C (space group Fd3̄m, no. 227), substitutional Zn dopant (Zn(C)), q = -2, n_def = 1 × 10²⁰ cm⁻³, no scattering by free carriers by HSE06 (partly with r²SCAN force constants) + T-matrix and Boltzmann transport (remark: the same calculation in r2SCAN missed its lab check on dopants that give free carriers; from a small supercell, whose images affect the defect strongly) -> average rate of phonon scattering by defects at 4 THz 1.5 ns⁻¹, average rate of phonon scattering by defects at 6 THz 23 ns⁻¹, average rate of phonon scattering by defects at 8 THz 720 ns⁻¹, average rate of phonon scattering by defects at 12 THz 76 ns⁻¹, average rate of phonon scattering by defects at 16 THz 110 ns⁻¹, average rate of phonon scattering by defects at 24 THz 110 ns⁻¹
Si at the (20-21)[1-210] symmetric tilt grain boundary in hcp Ru, substituting for Ru, 4.18 solute atoms per nm² by PBEsol + Landauer transport (remark: the same calculation in r2SCAN missed its lab check on pure metals' clean boundaries; may not be converged) -> impurity-induced excess boundary resistance (resistance × area) 0.216 fΩ m², specific resistance 0.688 fΩ m², mean electron reflectivity 50.7 %, Landauer conductance divided by cross-sectional area 0.7367 ×10¹⁵ S/m²
AlN (space group P6₃mc, no. 186), Si_N at the (0001) I1 stacking fault, in the q = -1 charge state by DFT-r2SCAN -> Bader charge on Si at the site closest to the fault plane -2.82 e, distance between silicon and its closest atom, for Si on the site nearest the fault plane 2.197 angstrom, silicon Bader net charge away from the fault (bulk-like site) -2.84 e, Si nearest-neighbour distance far from the fault plane 2.191 angstrom
amorphous indium zinc oxide (In:Zn = 2:1 in atomic ratio) with interstitial oxygen, site geometry at q = 0: peroxide, O(1)–In 2.20, 2.26 Å, O(2)–In 2.18, 2.26, 2.31 Å by HISS (remark: a learned potential made the glass; not checked against measurements, and a related check on crystals missed; one site in one model) -> transition level (0/2−) below E_c 0.67 eV, transition level (0/2−) above E_v 2.02 eV
monoclinic HfO2 (space group P21/c), N on O's site, on the O site with 3 Hf neighbours at a mean 2.08 Å, net spin 1 μB at charge +2 and 0 μB at charge +1, in a metastable form at charge +2 by DFT-HSE06 (remark: one charge is never the lowest (negative U); the host also self-traps holes; such barriers missed their lab check, and real ones can be far lower) -> Marcus barrier height for hole trapping at the defect with charge +1 0.01 eV
one Au atom on free-standing monolayer h-BN with a single B vacancy, at 2% biaxial tension, where it lands by r²SCAN+rVV10 -> Bader partial charge of gold 0.73 e, Hirshfeld spin population of Au, N↑ − N↓ 0.78 μB, net magnetic moment (spin) 2 μB, d_min(Au–N) 2.03 angstrom
otherwise H-covered Si(110), band of the rock of GeH3 bonded to Si (mixed with the motion of the slab's own bonds; 2 modes per cell) at the reacting site after the step GeH4(g) → GeH3* + H* (at two bonded surface atoms (bare Si and bare Si)), 1.3 nm² cell by rev-vdW-DF2 (remark: not checked against measurements; the product may have lower forms) -> absolute IR intensity A per cell (E-field perpendicular to the surface) 1.0 km/mol
reaction [ReO₃(OH)(H₂O)] + H₂O₂ ⇌ [ReO₂(O₂)(OH)(H₂O)] + H₂O in aqueous solution, ligand, in any protonation state: peroxide by PBE0-D3(BJ)/SMD//B3LYP-D4 with 12 explicit outer waters (remark: not checked against measurements, and ωB97M-V/SMD's mean absolute error on binding constants is 1.8 log units; a species may have a lower form; a species often fell apart among outer waters) -> decadic logarithm of K_eq at 25 °C -2.0
α-cristobalite SiO2(101) with 4.9 single silanols per nm², surface O atom (bonded to H and Si, and to Hf of the adsorbate; level with the adsorbate-free surface's top heavy atom) beside the adsorbed product of the step O-Hf(C5H5)(NMe2)2* + H2O → O-Hf(NMe2)2(OH)* + CpH (earlier: HfCp(NMe2)3 binds at O-H and loses NMe2 as HNMe2), coverage 0.61 per nm² by PBEsol ΔSCF on r²SCAN+rVV10 geometries (remark: its lab check passed, but had no case like this; the product may have lower forms) -> O 1s XPS peak position on a binding-energy scale zeroed at the adsorbate-free surface's vacuum level and calibrated with one measured line 539.24 eV, ΔE_B(O 1s) relative to the substrate line 1.30 eV
B-B bond scission in adsorbed B2 to give 2 B* on Mo(110) by harmonic transition-state theory on optB88-vdW//rev-vdW-DF2 (remark: the same calculation in rev-vdW-DF2 missed its lab check on barriers; the saddle has no imaginary mode on a rigid slab) -> log10 of the forward rate constant in s⁻¹ at 200 °C 7.6, log10 of the forward rate constant in s⁻¹ at 300 °C 8.6, log10 of the forward rate constant in s⁻¹ at 400 °C 9.3, common logarithm of the rate constant of the back reaction in s⁻¹ per site, at 300 °C and unit coverages 11.0
ordered Hf₀.₅Zr₀.₅O₂ (space group Pc, no. 7), Pt substituting for Hf (Pt(Hf)), chemically ordered alloy, most stable configuration at every charge state by DFT-r2SCAN (remark: not checked against measurements) -> ΔV_rel (q = -1, E_F = E_V) 1.8 Å3, defect relaxation volume in charge state -1 at E_F = E_CBM -0.3 Å3
CF adsorbed on Cu(111) by rev-vdW-DF2 (remark: this method missed its lab check) -> ΔE_f (vs. CH₄(g), HF(g), H₂(g)) 3.05 eV
neutral Zn atom interacting with a neutral Cs atom in vacuum, lowest electronic state found, positive when Cs carries the partial positive charge by scalar-relativistic r²SCAN -> dipole moment at a separation of 0.7 Å 1.21 D, dipole moment at a separation of 0.8 Å 1.96 D, dipole moment at a separation of 0.9 Å 2.69 D, dipole moment at a separation of 1 Å 3.82 D, dipole moment at a separation of 1.1 Å 4.73 D, dipole moment at a separation of 1.2 Å 5.39 D
Ta (space group Im-3m) by DFT-r2SCAN (remark: not checked against measurements) -> ballistic conductance per cross-sectional area of the bulk crystal for [111] transport at 300 K 1.71 ×10¹⁵ S/m²
calcium and hafnium co-doped zinc blende GaN, 25 at.% Ca and 25 at.% Hf on the cation sublattice, 0 GPa, Ga₂₄Ca₁₂Hf₁₂N₄₈ quasirandom supercell, single configuration by HSE06 on r²SCAN+rVV10 geometries (remark: this method missed its lab check) -> theoretical band gap (counting any defect levels) 2.23 eV
B19 RhMo by RPBE + Boltzmann transport (remark: the same calculation in r2SCAN missed its lab check; the phonons aren't converged; the lattice has imaginary phonons at 295 K in one or more functionals) -> electron-phonon resistivity at 295 K along [100] 14.5 uOhm cm, ρ_b(295 K), phonon-limited 11.9 uOhm cm, ρ_ph along the c axis at 295 K 13.6 uOhm cm, direction-averaged phonon-limited resistivity at 295 K 13.2 uOhm cm